Simulation summary

bare a-HfO₂, bis(cyclopentadienyl)ruthenium adsorbed, in-plane cell area 1.19 nm²; r2SCAN+rVV10 (remark: one patch of a glass that a learned potential made); shortest C–Hf distance between the molecule and the surface (C in the molecule, Hf in the surface): 2.67 Å; Bader charge of the adsorbate: 0.08 e